Computed values

According to r2SCAN+rVV10//rev-vdW-DF2, atomic carbon adsorbed on ruthenium (0001) (remark: the same calculation in rev-vdW-DF2 missed its lab check) has a formation energy w.r.t. CH4(g) + H2(g) of 1.13 eV.